Calculated properties

CoMg₁₄O₁₆Zn (space group Pmmm) by r²SCAN => average cobalt spin moment with its induced spin polarisation included 2.94 Bohr magnetons